First-principles data

- amorphous TiO2 with 4.1 OH/nm² after O-H* + Mo(cht)(CO)3 → O-Mo(CO)3(cht·H)*, reaction Mo(CO)3(cht·H)* + H2 → MoH(CO)3(cht·H)* + H* (with that H on an atom that held the fragment), 1.46 nm² cell, gas at 10 Pa: transition-state theory on optB88-vdW//r2SCAN+rVV10 (remark: not checked against measurements; a higher saddle may lie on the way; one patch of a glass that a learned potential made; with estimated vibrations) Arrhenius activation energy of the reaction from the adsorbed state (250 °C) 1.00 eV, log10 of the rate constant of the reaction from the adsorbed state in s⁻¹ (250 °C) 7.5, log10 of the reverse rate constant in s⁻¹ (250 °C) 7.5, log10 of the forward rate per site in s⁻¹, ignoring the reverse reaction (250 °C) -1.2
- amorphous MoO3 with 4.1 OH/nm² (model of the native oxide on Mo), reaction [C2H3O2]* + MoO2Cl2 → Cl* + [C2H3O2]MoO2Cl* at a full inhibitor layer of acetic acid (bound by AcOH + OH* → C2H3O2* + H2O; 4.1 per nm²), less one molecule per cell,, 1.46 nm² cell: r2SCAN+rVV10 (remark: not checked against measurements; a structure isn't fully relaxed; from a constrained structure, not a true saddle; one patch of a glass that a learned potential made; the reference layer relaxed to a lower form) transition-state energy (relative to the separated reactants) -0.01 eV, activation barrier (from the adsorbed state) 0.64 eV
- amorphous Al2O3 with 7.2 OH per 100 Å² of surface, reaction O-H* + SiCl4 → O-SiCl3* + HCl, 1.11 nm² cell: ωB97M-V//r2SCAN+rVV10 (remark: r2SCAN+rVV10 missed its lab check on barriers; a lower path may exist; an adduct forms first, over the path's highest saddle; one patch of a glass that a learned potential made; other bonds change too; the slab has a lower form) transition-state energy (relative to the separated reactants, after an earlier step) -0.77 eV
- bare TiN(100), reaction [C4H7O2]* + Ru(tmm)(CO)3 → [C4H7O2]Ru(tmm)(CO)2* + CO (Ru(tmm)(CO)3 = tricarbonyl(trimethylenemethane)ruthenium) at a full inhibitor layer of butanoic acid (bound by nPrCOOH → C4H7O2* + ½ H2; 5.6 per nm²), 1.78 nm² cell: rev-vdW-DF2//r2SCAN+rVV10 (remark: not checked against measurements; from a constrained structure, not a true saddle) transition-state energy (relative to the separated reactants) 7.32 eV
- bare W(110), reaction Hf(OtBu)4 → Hf(OtBu)3* + OtBu* (Hf(OtBu)4 = tetrakis(tert-butoxo)hafnium) at a full inhibitor layer of butanethiol (bound by BuSH → C4H9S* + ½ H2; 6.1 per nm²), less one molecule per cell,, 1.48 nm² cell, gas at 10 Pa: transition-state theory on r2SCAN+rVV10 (remark: not checked against measurements; a surface atom is drawn up, over an unknown barrier; from a constrained structure, not a true saddle; the reference layer relaxed to a lower form; with estimated vibrations) log10 of the prefactor of the reaction from the adsorbed state in s⁻¹ (250 °C) 9.8, log10 of the rate constant of the reaction from the adsorbed state in s⁻¹ (250 °C) -51.6
- clean Cu(111), reaction HfCl4 → HfCl3* + Cl* at a full inhibitor layer of ethanol (bound by EtOH → C2H5O* + ½ H2; 4.7 per nm²), 1.48 nm² cell, gas at 10 Pa: transition-state theory on r2SCAN+rVV10 (remark: not checked against measurements; an inhibitor lifts off the surface, over an unknown barrier; from a constrained structure, not a true saddle; includes a rearrangement of the surface; the inhibitors move aside, over an unknown barrier; the top may be a constrained point on the way into the layer; with estimated vibrations) log10 of the net rate per site in s⁻¹, ignoring competing reactions (150 °C) 0.5, log10 of the net rate per site in s⁻¹, ignoring competing reactions (250 °C) 0.5, log10 of the net rate per site in s⁻¹, ignoring competing reactions (350 °C) 0.5
- amorphous HfO2 with 6.7 OH per 100 Å² of surface, reaction O-H* + HfCp2Me2 → O-Hf(C5H5)2Me* + CH4 (HfCp2Me2 = bis(cyclopentadienyl)dimethylhafnium) at a full inhibitor layer of butanethiol (bound by BuSH + OH* → C4H9S* + H2O; 3.3 per nm²), less one molecule per cell,, 1.19 nm² cell, gas at 10 Pa: transition-state theory on rev-vdW-DF2//r2SCAN+rVV10 (remark: not checked against measurements; from a constrained structure, not a true saddle; one patch of a glass that a learned potential made; the top may be a constrained point on the way into the layer; with estimated vibrations) log10 of the net rate per site in s⁻¹, ignoring competing reactions (150 °C) -0.2, log10 of the net rate per site in s⁻¹, ignoring competing reactions (250 °C) -0.6, log10 of the net rate per site in s⁻¹, ignoring competing reactions (350 °C) -0.9
- Si(100)-2×1 fully covered by H–Si–Si–OH dimers with the same orientation along the row, reaction O-H* + HfCp(NMe2)3 → O-Hf(NMe2)3* + CpH (HfCp(NMe2)3 = (cyclopentadienyl)tris(dimethylamido)hafnium), 1.18 nm² cell: HSE06-D3(BJ)//r2SCAN+rVV10 (remark: r2SCAN+rVV10 missed its lab check on barriers; a higher saddle may lie on the way; a lower path may exist) activation barrier (from the adsorbed state) 1.11 eV, transition-state energy (relative to the separated reactants) 0.06 eV
- bare CoSi2(111) slab with a Si-Co-Si top trilayer, MoCl5 adsorbed on a full inhibitor layer of aniline (bound by aniline → C6H6N* + H*; 3.6 per nm²), 1.10 nm² cell, gas at 10 Pa: transition-state theory on optB88-vdW//r2SCAN+rVV10 (remark: not checked against measurements; the adsorbed precursor is ionized, so this holds only at about one per cell; with estimated vibrations) log10 of the equilibrium fractional coverage by the intact molecule, ignoring reactions (400 °C) -4.5
- clean Ru(0001), bis(cyclopentadienyl)cobalt adsorbed on a full inhibitor layer of acetic acid (bound by AcOH → C2H3O2* + ½ H2; 7.6 per nm²), 1.57 nm² cell: rev-vdW-DF2//r2SCAN+rVV10 (remark: not checked against measurements) molecular adsorption energy (negative if bound) -0.30 eV
- SiOCH, modeled as methylated amorphous SiO2 with 2.8 Si-CH3 and 1.4 OH per nm², H2 adsorbed on a full inhibitor layer of butanoic acid (bound by nPrCOOH + OH* → C4H7O2* + H2O; 0.7 per nm²), 1.45 nm² cell, gas at 10 Pa: transition-state theory on HSE06-D3(BJ)//r2SCAN+rVV10 (remark: r2SCAN+rVV10 missed its lab check on layers' densities and losses; one patch of a glass that a learned potential made; the slab may have a lower form) log10 of the equilibrium fractional coverage by the intact molecule, ignoring reactions (250 °C) -6.6
- bare cubic TaN(100), distorted, reaction [C5H4N]* + MoO2Cl2 → Cl* + [C5H4N]MoO2Cl* at a full inhibitor layer of pyridine (bound by pyridine → C5H4N* + ½ H2; 5.2 per nm²), 1.54 nm² cell: r2SCAN+rVV10 (remark: not checked against measurements; a higher saddle may lie on the way; from a constrained structure, not a true saddle; the ideal slab's distortion is peculiar to this cell; the reference layer relaxed to a lower form; the top is only an upper limit; the top may be a constrained point on the way into the layer) transition-state energy (relative to the separated reactants) 2.05 eV
- GaN(0001) with a mixed 3:1 OH:H2O termination, one group on every top Ga atom, reaction O-H* + HfCl4 → O-HfCl3* + HCl, 1.05 nm² cell, gas at 10 Pa: transition-state theory on rev-vdW-DF2//r2SCAN+rVV10 (remark: this method missed its lab check on sticking probabilities; a lower path may exist; other bonds change too; the polar slab has an unscreened field; the slab has a lower form) log10 of the reverse rate constant in s⁻¹ (250 °C) 6.9, log10 of the reaction probability per collision (250 °C) 0.0
- hexagonal-phase La2O3(0001) hydroxylated to 10.0 OH groups/nm², reaction MoCl5 → MoCl4* + Cl* at a full inhibitor layer of butanethiol (bound by BuSH + OH* → C4H9S* + H2O; 5.8 per nm²), less one molecule per cell,, 1.20 nm² cell: HSE06-D3(BJ)//r2SCAN+rVV10 (remark: not checked against measurements; other bonds change too; the inhibitors move aside, over an unknown barrier; the slab has a lower form; the surface has many forms, and lower ones may exist) reaction energy (from the separated reactants to the adsorbed products) -0.68 eV
- native oxide of Co metal (wurtzite CoO(0001) model, 5.7 bridging OH groups per nm²), bis(acetylacetonato)dicarbonylruthenium adsorbed, 1.40 nm² cell: rev-vdW-DF2//r2SCAN+rVV10 (remark: not checked against measurements; a lower, reacted state exists; this method nearly closes the oxide's gap) molecular adsorption energy (negative if bound) -0.77 eV
- Si0.5Ge0.5(100), with OH on each dimer's Si and H on its Ge, on alternate sides of the row, reaction O-H* + MoF6 → O-MoF5* + HF, 1.22 nm² cell: r2SCAN+rVV10 (remark: this method missed its lab check on barriers; one random arrangement of the alloy) transition-state energy (relative to the separated reactants) -0.44 eV
- bare CoSi2(111), ending in a Si-Co-Si trilayer versus amorphous Si3N4 with 4.3 NH2 and 4.3 NH per nm², initial uptake of MoF6 with no inhibitor, precursor at 10 Pa: transition-state theory on optB88-vdW//r2SCAN+rVV10 (no better than guessing on published processes) (remark: r2SCAN+rVV10 missed its lab check on sticking probabilities; first steps on ideal surfaces, not a film's selectivity; one patch of a glass that a learned potential made; the slab has a lower form; this approach missed its lab check on selectivity; uptake on CoSi2(111) may be too high) log10 of the uptake rate on CoSi2(111) over that on Si3N4 (250 °C) 0.5, log10 of the uptake rate on CoSi2(111) over that on Si3N4 (400 °C) 1.8
- Cu2O(100) with 5.6 bridging OH per nm² (a model of copper's native oxide), carrying the product of O-H* + MoO2(acac)2 → O-MoO2(acac)* + Hacac, reaction MoO2(acac)* + H2 → MoHO2* + Hacac, 1.43 nm² cell, gas at 10 Pa: transition-state theory on optB88-vdW//r2SCAN+rVV10 (remark: not checked against measurements; the precursor's own reaction is doubtful) Arrhenius activation energy of the reaction from the adsorbed state (250 °C) 1.22 eV, log10 of the rate constant of the reaction from the adsorbed state in s⁻¹ (250 °C) -0.6, log10 of the reverse rate constant in s⁻¹ (250 °C) 9.6, Arrhenius activation energy of desorption of the gaseous product (250 °C) 0.78 eV, log10 of the rate constant of desorption of the gaseous product in s⁻¹ (250 °C) 10.6, log10 of the reaction probability per collision (250 °C) -13.6
- model ruthenium native oxide, disordered RuO2 on Ru(0001), OH density 3.8 per nm², reaction [C4H9O3P]H* + Ru(EtCp)2 → [C4H9O3P]Ru(EtCp)* + EtCpH (Ru(EtCp)2 = bis(ethylcyclopentadienyl)ruthenium) at a full inhibitor layer of butylphosphonic acid (bound by BuPO3H2 + OH* → PC4H10O3* + H2O; 3.8 per nm²), less one molecule per cell,, 1.57 nm² cell: rev-vdW-DF2//r2SCAN+rVV10 (remark: not checked against measurements; from a constrained structure, not a true saddle; its electronic state is in doubt; one patch of a glass that a learned potential made; the reference layer relaxed to a lower form) transition-state energy (relative to the separated reactants) 1.55 eV, activation barrier (from the adsorbed state) 2.33 eV
- Si(100)-(2×1), with one NH2 and one H on each dimer, and every NH2 on the same side of the row versus amorphous SiO2 with 4.1 OH per nm², initial uptake of tetrakis(ethylmethylamido)hafnium with no inhibitor, precursor at 10 Pa: transition-state theory on HSE06-D3(BJ)//r2SCAN+rVV10 (no better than guessing on published processes) (remark: r2SCAN+rVV10 missed its lab check on sticking probabilities; first steps on ideal surfaces, not a film's selectivity; one patch of a glass that a learned potential made; the slab has a lower form; this approach missed its lab check on selectivity; uptake on SiO2 may be too high) log10 of the uptake rate on nitrided Si over that on SiO2 (150 °C) -0.6, log10 of the uptake rate on nitrided Si over that on SiO2 (250 °C) -2.1, log10 of the uptake rate on nitrided Si over that on SiO2 (350 °C) -3.2
- NiAl(110) (clean surface), reaction [C4H9S]* + Ru(EtCp)2 → EtCp* + [C4H9S]Ru(EtCp) (Ru(EtCp)2 = bis(ethylcyclopentadienyl)ruthenium) at a full inhibitor layer of butanethiol (bound by BuSH → C4H9S* + ½ H2; 6.5 per nm²), less one molecule per cell,, 0.92 nm² cell: r2SCAN+rVV10 (remark: not checked against measurements; a lower path may exist; an inhibitor lifts off the surface, over an unknown barrier; from a constrained structure, not a true saddle; the reference layer relaxed to a lower form) transition-state energy (relative to the separated reactants) 5.68 eV, activation barrier (from the adsorbed state) 6.43 eV